Calculated properties

Formula & Space group & System & Functional & Result \\
\hline
Mo$_{3}$S$_{7}$SeV & P3m1, #156 & lattice fixed to that of NbMo$_{3}$S$_{7}$Se & r2SCAN+D3(BJ) & mean nearest-neighbor separation 2.410 Å; average of the 6 shortest interatomic distances from the V site 2.370 Å \\
Cu$_{2}$PdTe$_{6}$ & P$\bar{3}$1m, #162 & - & SevenNet-0 (machine-learned potential) & mean atomic volume 24.4 A^3/atom \\